Computed values

Task: estimate the PET-OMat-S (machine-learned potential) result for Pt4Sn3GeSe4 (space group P1).
Answer: formation energy per atom -0.55 eV/atom

Task: estimate the PET-MAD-S 1.6 (machine-learned potential) result for Hf4Te7S (space group P3m1, #156) (remark: doubtful: it includes the strain energy of another functional's geometry).
Answer: formation energy per atom -1.10 eV/atom

Task: estimate the PBEsol result for In3Al2AsSb4 (space group I-4m2, #119).
Answer: formation energy per atom -0.11 eV/atom

Task: estimate the PET-OMat-S (machine-learned potential) result for In2BiTe (space group Cmcm, #63).
Answer: formation energy per atom -0.12 eV/atom